Simulation summary

Formula  Space group  Functional  Density of states at the Fermi level with spin-orbit coupling [per eV per atom]  E_coh (SOC) [eV/atom]
ZnIrTa  No. 189  DFT (r2SCAN)  0.65  5.60